Calculated properties

Formula & Symmetry & Functional & Net magnetic moment [μB per atom] & lab value \\
\hline
KVWCl6 & P-6 & r2SCAN+U+rVV10 & 0.00 & - \\
MnAg$_2$Te$_2$ & Ibam & r2SCAN+rVV10 & 0.00 & - \\
NaZrSe2 & R-3m & r2SCAN+rVV10 & 0.00 & - \\
GdSBr & P21/c & r2SCAN+D3 & 0.00 & - \\
Al$_3$BeHf$_2$ & P6$_3$/mmc & r2SCAN & 0.00 & - \\
InCu$_2$NaI$_6$ & Pm & r2SCAN+rVV10 & 0.00 & - \\
Eu$_2$PbI$_6$ & P4$_2$/m & r2SCAN & 1.56 & - \\
LiRuWO6 & Pbcn & r2SCAN+rVV10 & 0.00 & - \\
OsW$_2$Ta & P4$_2$/mmc & r2SCAN & 0.00 & - \\
AgTaCl8 & P2/c & r2SCAN+rVV10 & 0.00 & - \\
TiCrBr$_6$ & P$\bar{3}$1c & r2SCAN+rVV10 & 0.00 & - \\
Be$_3$CuTi$_2$ & R$\bar{3}$m & PBEsol & 0.35 & TiBe1.5Cu0.5 (alloy, Fd-3m): saturation moment per atom 0.08 μB (from spontaneous magnetization) \\
Ba$_2$BN$_2$Br & R$\bar{3}$m & r2SCAN & 0.00 & - \\
Sr2Be3O5 & P321 & r2SCAN & 0.00 & - \\
HfPbCsF$_7$ & C2/c & PBE & 0.00 & - \\
CrBe3 & Pm-3m & r2SCAN & 0.00 & - \\
mercury sulfide & C2/c & r2SCAN+rVV10 & 0.00 & - \\
ferric oxide & I$\bar{4}$m2 & PBE & 0.00 & Fe2O3 (γ (spinel structure), Fd-3m): saturation moment per atom 0.472 μB (1.3 to 4.2 K, ballistic magnetisation) \\
RhTaGe & Pnma & r2SCAN & 0.00 & - \\
Hg$_2$Hf & I4/mmm & r2SCAN & 0.00 & - \\
AlKRb$_2$F$_6$ & I$\bar{4}$ & HSE06 & 0.00 & - \\
FeZnGe$_2$O$_6$ & C2/c & r2SCAN+U & 0.00 & - \\
Ti$_2$BiKO$_6$ & P4/mmm & r2SCAN+U & 0.00 & - \\
AuLaSi & P6$_3$/mmc & r2SCAN & 0.00 & - \\
Sr3PbS4 & Pm-3m & PBE & 0.00 & - \\
Bi$_2$Th$_3$ & I4/mmm & r2SCAN+rVV10 & 0.00 & - \\
W$_2$ThYN$_6$ & I$\bar{4}$2m & r2SCAN & 0.00 & - \\
Mn2NBr & R-3m & r2SCAN & 0.00 & - \\
LaPaS4 & R-3m & r2SCAN & 0.00 & - \\
MgY$_2$SiO$_6$ & P2$_1$/c & r2SCAN & 0.00 & - \\
sodium yttrium carbonate & P$\bar{4}$2m & r2SCAN & 0.00 & - \\
WLi$_2$S$_4$ & I$\bar{4}$ & r2SCAN & 0.00 & - \\